| Formula | System | Method | Intrinsic atomic orbital partial charge on copper [e] | Intrinsic atomic orbital charge on the 2,2′-bipyridine ligand [e] | Average IAO charge per water ligand [e] | q_IAO(most positive H) [e] |
|---|---|---|---|---|---|---|
| [Cu(C10H8N2)(H2O)2]⁺ dissolved in water | distorted tetrahedral, singlet, ligand bound by 2 ring N; ligand, in any protonation state: 2,2′-bipyridine | ωB97M-V/SMD//B3LYP-D4 with no outer waters | 0.75 | 0.13 | 0.06 | 0.428 |